| Crystal | Symmetry | Case | Theory | Remark | Result |
|---|---|---|---|---|---|
| calcite-type FeCO3 | - | AFM, alternating (10-10) planes | r2SCAN meta-GGA | doubtful: it includes the strain energy of another functional's geometry | energy relative to the ferromagnetic start -223.4 meV per Fe atom |
| Y2ScAlN4 | R-3m | +1% biaxial strain in the (10-10) plane | HSE06 hybrid DFT | doubtful: it includes the strain energy of another functional's geometry | energy relative to the unstrained cell 6.168 meV/atom |